DFT results

* orthorhombic Na₃Ba₂CaP₂Bi (Amm2, No. 38): r2SCAN+D4 harmonic mean of the directional hole effective masses 0.372 m0
* monoclinic Li₄Sr₃SnGeN₆ (Cm, No. 8): HSE calculated Eg^dir 3.094 eV
* tetragonal barium strontium tin oxide (Ba₂SrSnO) (P4/mmm, No. 123): GGA-PBEsol Debye characteristic temperature from elastic data 246.6 K
* A15 V₃Au, (110) biaxial strain, ε = +0.8%: GGA-PBEsol calculated bandgap energy 0.00 eV; vs experimental value: unstrained V3Au (A15, Pm-3n): band gap 0 eV (a metal, no gap)